Computed values

titanium germanide (Ti$_3$Ge) (Cmcm) by MACE-MPA-0 (machine-learned potential) → shear modulus (VRH average) 53.36 GPa, E$_{VRH}$ 141.9 GPa, Hill-averaged Poisson ratio 0.330, aggregate compressional wave velocity V$_P$ 6.110 km/s, polycrystalline transverse sound velocity 3.080 km/s, Θ$_D$ (elastic) 408.4 K
HfTiAg10 (I4/mmm) by SevenNet-0 (machine-learned potential) → shear modulus (VRH average) 16.52 GPa, E$_{VRH}$ 46.79 GPa, Γ-point frequency of the computational cell's topmost phonon branch 190.1 1/cm, E$_{mix}$ (ref. HfAg$_5$ and TiAg$_5$, both P4/mmm) -4.957 meV per atom, Hill-averaged Poisson ratio 0.416, aggregate compressional wave velocity V$_P$ 3.408 km/s
Pb$_2$Sn$_2$SeTe$_3$ (C2/m) by PBEsol → shear modulus (VRH average) 27.89 GPa, E$_{VRH}$ 69.89 GPa, Hill-averaged Poisson ratio 0.253, aggregate compressional wave velocity V$_P$ 3.360 km/s, polycrystalline transverse sound velocity 1.932 km/s, Θ$_D$ (elastic) 203.5 K
gamma-H$_4$NBr by HSE06+D3 → shear modulus (VRH average) 9.51 GPa, E$_{VRH}$ 23.55 GPa, c$_{11}$ 29.59 GPa, c$_{12}$ 14.80 GPa, c$_{13}$ 6.00 GPa, c$_{33}$ 24.85 GPa
Ta2MoMn (P4/mmm) by MACE-MPA-0 (machine-learned potential) → shear modulus (VRH average) 98.02 GPa, E$_{VRH}$ 263.5 GPa, c$_{11}$ 478.8 GPa, c$_{12}$ 180.4 GPa, c$_{13}$ 187.7 GPa, c$_{33}$ 462.1 GPa
intermetallic Ta$_{16}$AgAu (C2/m) by PET-OMat-S (machine-learned potential) → shear modulus (VRH average) 54.50 GPa, E$_{VRH}$ 148.9 GPa, Γ-point frequency of the computational cell's topmost phonon branch 166.8 1/cm, E$_{mix}$ (ref. Ta$_8$Au and Ta$_8$Ag, both I4/mmm) -1.154 meV per atom, Hill-averaged Poisson ratio 0.366, aggregate compressional wave velocity V$_P$ 3.981 km/s
In8TeSeS2 (Cm) by PET-OMAD-S (machine-learned potential) → shear modulus (VRH average) 15.89 GPa, E$_{VRH}$ 41.65 GPa, Γ-point frequency of the computational cell's topmost phonon branch 179.9 1/cm, E$_{mix}$ (ref. In$_4$TeS and In$_4$SeS, both C2/m) 3.369 meV per atom, Hill-averaged Poisson ratio 0.310, aggregate compressional wave velocity V$_P$ 3.009 km/s
RbHI$_2$ (I4/mcm) by vdW-DF-cx → shear modulus (VRH average) 5.03 GPa, E$_{VRH}$ 13.01 GPa, c$_{11}$ 21.08 GPa, c$_{12}$ 10.49 GPa, c$_{13}$ 6.21 GPa, c$_{33}$ 12.13 GPa